Computed values

reaction Ru(C6H6)(chd)* → Ru(cyclo[CH2CHCHCHCHCH])(C6H6)* + H* on Ru(0001), chd: 1,3-cyclohexadiene; RPBE//rev-vdW-DF2 (remark: the reactant is unbound in this method, so this means little); Ea from the adsorbed reactant: 0.96 eV
AlH₂(acac)* → AlH₂* + acac* on Mo(110), acac: acetylacetonate; optB88-vdW//rev-vdW-DF2 (remark: the same calculation in rev-vdW-DF2 missed its lab check; DFT didn't follow the whole path); Ea from the adsorbed reactant: 0.36 eV; energy of the activated complex relative to the reactant in the gas phase: -3.03 eV
the reaction Ir(EtCp)(cod)* → Ir(cyclo[CCH2CH2CHCHCH2CH2CH])(EtCp)* + H* on Ir(111), cod: 1,5-cyclooctadiene; rev-vdW-DF2 (remark: this method missed its lab check); Ea from the adsorbed reactant: 0.51 eV; energy of the activated complex relative to the reactant in the gas phase: -0.83 eV
NH₃(ads) → NH₂(ads) + H(ads) on Rh(111) at a N precoverage of 6.0 nm⁻², surface cell area 1.01 nm²; RPBE//rev-vdW-DF2 (remark: the layer has a lower arrangement that the search missed); Ea from the adsorbed reactant: 1.90 eV; energy of the activated complex relative to the reactant in the gas phase: 1.12 eV; difference in gas-referenced transition-state energy between the covered and clean surfaces (covered − clean): 0.19 eV